DFT results

According to r2SCAN+rVV10, one Fe atom on a free-standing trigonal-prismatic (1H) WS2 monolayer with two adjacent S top-bottom pairs missing (where it lands) (remark: this method missed its lab check) has a vertical distance from the sheet midplane of 1.73 Å.
At the HSE06//r2SCAN+rVV10 level, the reaction HF(g) → F(surface) + 1/2 H2(g) on F-covered InP(110) at a coverage of 10.9 F atoms/nm², starting from the clean surface (1.47 nm² cell) (remark: r2SCAN+rVV10 missed its lab check on metals; a rebuilt layer, which a real surface needn't reach) shows a cumulative average reaction energy up to this coverage, starting from zero of -0.46 eV.
According to rev-vdW-DF2, Hacac on Mo(321) (Hacac: acetylacetone (enol)) has an adsorption zero-point energy difference, adsorbed minus free state of 0 eV, a Bader charge on the adsorbate (net) of -0.93 e, a work function change upon adsorption at one adsorbate per 1.11 nm² of -0.65 eV and a largest harmonic frequency of the adsorbed species of 3555 cm-1.
At the RPBE//rev-vdW-DF2 level, the N(CH3)2 adlayer on the Al-terminated Al3Ti(110) surface (1.4 nm² cell) (remark: not checked against measurements; the surface itself rearranges; may be far too high, as forms that rebuild the surface were set aside) shows an average formation energy per adsorbate at a coverage of 7.1 nm⁻², relative to gas-phase CH4, NH3 and H2 of 3.60 eV.